First-principles data

According to GGA-PBEsol, the (11-20) surface of Li2ClBr (space group P3m1) (8.0 Å film) has an EA of 1.94 eV. At the GGA-PBEsol level, the scandium sesquioxide (11-20) surface (space group R3m, rhombohedral) (8.5 Å film) shows an EA of 1.49 eV.